Computed values

HSE run on BiAl3Te3 [C222_1] finished: computed smallest direct band-gap energy E_g,dir = 1.81 eV
HSE run on ThScZrP2ON [R3m] finished: computed smallest direct band-gap energy E_g,dir = 1.86 eV